Simulation summary

KHSeO3 (P-1), nitrogen-for-oxygen substitution (next to 1 H and 1 Se), 1-in-12 replacement by mBEEF => net spin moment of the cell 1 μB, largest spin moment on one atom 0.568 μB